First-principles data

| Formula | Symmetry | System | observed | Functional | Result |
|---|---|---|---|---|---|
| Y2Al3N5 | I4/mmm | - | - | PBEsol | density 4.869 g/cm³; mean distance to the nearest neighbour 1.991 Å; lattice constant a 3.243 Å; lattice constant c 21.32 Å; mean distance from the Al site to its 6 nearest neighbours 2.181 Å |
| Ta4RuS8 | P-3m1, no. 164 | - | - | PBE+D3(BJ) | density 7.974 g/cm³; mean distance to the nearest neighbour 2.448 Å; lattice constant a 3.324 Å; lattice constant c 23.54 Å; mean distance from the Ru site to its 6 nearest neighbours 2.378 Å |
| magnesium orthosilicate | Fd-3m, no. 227 | - | density = 3.563 g/cm³ (ringwoodite, anhydrous), a = 8.071 Å (ringwoodite) | PBEsol | density 3.547 g/cm³; mean distance to the nearest neighbour 1.785 Å; lattice constant a 8.077 Å; mean distance from the Si site to its 4 nearest neighbours 1.673 Å |
| GaVCGe | P3m1, no. 156 | at p = 1.5 GPa | - | PBEsol | density 5.580 g/cm³; mean distance to the nearest neighbour 2.097 Å |
| Li3Te4SbO12 | P1, no. 1 | - | - | PBE | density 4.744 g/cm³; mean distance to the nearest neighbour 1.927 Å; lattice constant a 5.686 Å; lattice constant b 6.580 Å; lattice constant c 8.011 Å; mean distance from the Sb site to its 5 nearest neighbours 2.025 Å |
| Sr2ZrHfO6 | P4/mmm, no. 123 | - | - | PBE | density 6.254 g/cm³; mean distance to the nearest neighbour 2.246 Å; lattice constant a 5.879 Å; lattice constant c 4.156 Å; mean distance from the Sr site to its 12 nearest neighbours 2.939 Å |
| Ni2NCl | P-4m2, no. 115 | - | - | PBEsol | density 5.573 g/cm³; mean distance to the nearest neighbour 1.959 Å; lattice constant a 2.925 Å; lattice constant c 5.812 Å; mean distance from the Ni site to its 2 nearest neighbours 1.844 Å |
| TiSi2O6 | C222, no. 21 | - | - | PBEsol | density 2.344 g/cm³; mean distance to the nearest neighbour 1.643 Å; lattice constant a 5.155 Å; lattice constant c 5.826 Å; mean distance from the Ti site to its 4 nearest neighbours 1.801 Å |